Calculations on orthorhombic SiS2 [Ibam] with HSE06+D3 yield a computed minimum direct energy gap of 4.24 eV, a volumetric mass density of 2.20 g/cm³ and an E_hull (compound itself excluded from the hull) of 9 meV per atom. Experiment gives it a density of 2020 kg/m³, or 2.02 g/cm³ (298 K).
With r²SCAN, we obtain for ThV2O6 [#12] a net magnetic moment μ of 0.00 μ_B/atom.